Computed values

When the (010) surface of Ti2NbMo3 in Amm2 (8.7 Å film) is calculated with DFT-PBEsol, the surface formation energy is 2.59 J/m2.

We ran mBEEF on Ir4Rh(10-11) in R-3m, rhombohedral (7.0 Å film) (remark: doubtful: it includes the strain energy of another functional's geometry) and found that its surface formation energy is 3.03 J/m2.

We ran HISS on BaZnTiSe4(1 0 0) in P4/nbm, tetragonal (16.3 Å film) (remark: doubtful: it includes the strain energy of another functional's geometry) and found that its surface formation energy is 0.20 J/m2.

We ran PET-MAD-S 1.6 (machine-learned potential) on BaAuGa2(0 0 1) in Cmcm, orthorhombic (14.4 Å film) and found that its surface formation energy is 0.69 J/m2.

When ZrSi2-type hafnium digermanide(1 1 0) (14.7 Å film) is calculated with r2SCAN+D3(BJ), the surface formation energy is 1.87 J/m2.

When TlSbTeO6(11-20) in P312, trigonal (10.6 Å film) is calculated with HISS (remark: doubtful: it includes the strain energy of another functional's geometry), the surface formation energy is 0.86 J/m2.

We ran DFT-r2SCAN on the (010) surface of Pd5CuGa6 in Cmmm (19.5 Å film) and found that its surface formation energy is 0.87 J/m2.

When Rh4Cu(1 1 0) in I4/m, tetragonal (12.6 Å film) is calculated with DFT-PBEsol, the surface formation energy is 2.89 J/m2.

When Fe7Co(11-20) in P-6m2, hexagonal (4.9 Å film) is calculated with DFT-PBEsol (remark: doubtful), the surface formation energy is 4.07 J/m2.

We ran HSE12s on Mn2CoAl2B2(1 0 0) in Cmmm, orthorhombic (4.3 Å film) (remark: doubtful: it includes the strain energy of another functional's geometry) and found that its surface formation energy is 0.67 J/m2.

We ran DFT-HSE06 on CdSnAsSb(11-20) in R3m, rhombohedral (8.9 Å film) (remark: doubtful: it includes the strain energy of another functional's geometry) and found that its surface formation energy is 0.45 J/m2.

When TiTaWRu(1 1 0) in P4mm, tetragonal (8.9 Å film) is calculated with DFT-r2SCAN, the surface formation energy is 2.96 J/m2.

When MgSc2N(11-20) in P63/mmc, hexagonal (6.4 Å film) is calculated with GAM (remark: doubtful: it includes the strain energy of another functional's geometry), the surface formation energy is 1.47 J/m2.

We ran r2SCAN+SOC on the (100) surface of Ti3Pd7 in C2/m (6.9 Å film) (remark: doubtful: it includes the strain energy of another functional's geometry) and found that its surface formation energy is 1.99 J/m2.

We ran r2SCAN+SOC on Au8Ag3Al2(0 1 0) in Cmmm, orthorhombic (14.9 Å film) (remark: doubtful: it includes the strain energy of another functional's geometry) and found that its surface formation energy is 1.13 J/m2.

We ran DFT (LDA) on Na2MgSnSe4(1 0 0) in I-4, tetragonal (10.3 Å film) (remark: doubtful: it includes the strain energy of another functional's geometry) and found that its surface formation energy is 0.42 J/m2.

When Ru4Ir4Co(1 1 0) in I4/mmm, tetragonal (11.3 Å film) is calculated with vdW-DF2 (remark: doubtful: it includes the strain energy of another functional's geometry), the surface formation energy is 2.38 J/m2.

We ran DFT-HSE06 on indium sesquitelluride(10-11) in R-3c, rhombohedral (9.2 Å film) (remark: doubtful: it includes the strain energy of another functional's geometry) and found that its surface formation energy is -0.02 J/m2.

When the (11-20) surface of Ni2AuInSb in P3m1 (8.5 Å film) is calculated with MACE-MPA-0 (machine-learned potential), the surface formation energy is 0.78 J/m2.

When the (101) surface of LaAgF4 in P4/mmm (13.2 Å film) is calculated with r2SCAN+D3(BJ), the surface formation energy is 0.54 J/m2.

We ran optB88-vdW on Ti3Fe2Ga(1 1 0) in P4/mmm, tetragonal (4.1 Å film) (remark: doubtful: it includes the strain energy of another functional's geometry) and found that its surface formation energy is 2.12 J/m2.

We ran BLYP on the (11-20) surface of Sr2Au2PAs in P-6m2 (11.0 Å film) (remark: doubtful: it includes the strain energy of another functional's geometry) and found that its surface formation energy is 0.49 J/m2.

We ran DFT-r2SCAN on SrCaAuN(0 0 1) in Cmcm, orthorhombic (9.8 Å film) and found that its surface formation energy is 0.62 J/m2.

When MgPtAs(1 1 0) in F-43m, cubic (12.8 Å film) is calculated with DFT-r2SCAN, the surface formation energy is 0.92 J/m2.